Computed values

## Hg8TaZr7 in I4/mmm, no. 139, dopant pair: middle
r²SCAN+rVV10 results
density of states within about 0.4 eV of the Fermi level: 0.842 states/eV per atom

## Ag2Ti2HfS6 in P-31m, Mg substituting for Ti, 16.7% Mg
TM results
density of states within about 0.4 eV of the Fermi level: 0.487 states/eV per atom

## L10 CoPt, substitutional Ta on the Co site, sublattice concentration 1/16
HSE12s results
density of states within about 0.4 eV of the Fermi level: 0.280 states/eV per atom
spin polarisation near the Fermi level: -22.21 %
net spin moment of the cell: 38.58 μB
largest spin moment on one atom: 2.613 μB

## Al3AsB4N6 in R3m, no. 160
vdW-DF results
density of states within about 0.4 eV of the Fermi level: 0.053 states/eV per atom